Within HISS, NbW3Co8 (space group P-4m2) (remark: doubtful: it includes the strain energy of another functional's geometry) is found to have a ΔE_mix vs. Fd-3m NbCo2 and Fd-3m WCo2 of -156.5 meV per atom.

NbWCo4 (space group F-43m, #216) was studied in r2SCAN+rVV10 (remark: doubtful: it includes the strain energy of another functional's geometry), where its ΔE_mix vs. Fd-3m NbCo2 and Fd-3m WCo2 equals -40.39 meV per atom.